Calculated properties

rhombohedral Sr₂MgRhO₆ (R3̄, No. 148), Cl at the O position (Cl_O), 1 out of 18 by r²SCAN (remark: not the ground state; doubtful) -> ΔE_sub 0.69 eV
orthorhombic ZrAuGa (Pnma, No. 62) by GGA-PBEsol -> near-Fermi-level density of states (DOS, window half-width ≈ 0.4 eV) 0.391 states/eV per atom, Voigt–Reuss–Hill shear modulus 73.61 GPa, modulus of elasticity (Hill average) 189.5 GPa, Voigt-Reuss-Hill Poisson ratio ν_VRH 0.287, isotropic aggregate VP 4.681 km s⁻¹, shear sound speed (polycrystalline) 2.558 km s⁻¹
monoclinic La₂C₂N₄ClF (Pm, No. 6) by AM05 -> hole effective mass (harmonic mean over directions) 3.572 m₀
tetragonal Hf₅VRu₄(101) surface (P4/mmm, No. 123), 12.6 Å thick by HSE (remark: not the ground state; doubtful) -> near-Fermi-level density of states (DOS, window half-width ≈ 0.2 eV) 0.370 states/eV per atom
Sc2InN3 (P4/nmm) by GGA-PBEsol -> length of lattice vector a 3.204 Å, c 13.64 Å
trigonal Al₂NP (P3m1, No. 156), Se at the P position (Se_P) (site 2 of 2), 1 out of 8 by N12 (remark: doubtful: it includes the strain energy of another functional's geometry) -> ΔE_sub 0.39 eV
rhombohedral InAl₄P₃Sb₂ (R3m, No. 160) by HSE -> length of lattice vector a 4.124 Å, c 50.60 Å, crystal density 3.737 g/cc, average nearest-neighbor distance 2.441 Å, minimum nearest-neighbour distance 2.356 Å
rhombohedral Ba₂Pt₂Al(101̄0) surface (R3̄m, No. 166), 6.3 Å thick by HSE (remark: doubtful: it includes the strain energy of another functional's geometry) -> specific surface energy 0.73 J m-2
monoclinic La₄Co₂Zn₂Cd (P2/m, No. 10) by r²SCAN -> crystal density 7.031 g/cc, average nearest-neighbor distance 2.746 Å, length of lattice vector a 7.400 Å, b 3.862 Å, c 7.974 Å, conventional-cell β 108.2 °
orthorhombic NaLaHf₂O₆ (Imm2, No. 44), Sb at the Hf position (Sb_Hf), 1 out of 8 by DD-PBE0 (remark: doubtful) -> net spin magnetic moment per cell 0.500 Bohr magnetons, highest spin moment of any atom 0.111 Bohr magnetons
D022 VPt3 (I4/mmm), Fe substituting for Pt (site 2 of 2), 1 in 24 by GGA-PBEsol (remark: doubtful: the cells may be in different spin or electronic states, so their differences needn't come from the stated change) -> ΔE_sub 0.31 eV
orthorhombic TaMoRhCo (Fmmm, No. 69) by GGA-PBEsol -> crystal density 13.02 g/cc, average nearest-neighbor distance 2.655 Å, length of lattice vector a 5.457 Å, b 7.511 Å, c 10.92 Å, average nearest-neighbor distance around Mo (CN = 12) 2.696 Å